DFT results

Within DD-r2SCANH, trigonal Ba$_{3}$As$_{2}$S$_{8}$ (space group P$\bar{3}$m1) ((0001) plane strained biaxially by -0.75%) is found to have a calculated smallest direct gap of 2.674 eV and a median energy of the optical transitions of 7.777 eV.

tetragonal intermetallic UIrGa$_{5}$ (space group P4/mmm) (+1.5% strain along [100], no Poisson relaxation) was studied in r2SCAN, where its density of states within about 0.2 eV of the Fermi level equals 0.438 states/eV per atom, its energy relative to the unstrained cell equals 3.016 meV/atom and its uniaxial stress, positive in tension equals 3.526 GPa.

Within r2SCAN, PuPd (space group Pnma) is found to have a formation energy of -0.7 eV/atom.

C6H6O7 (space group P212121) was studied in r2SCAN+D3(BJ), where its longest distance from O to its first shell of neighbours equals 1.426 Å.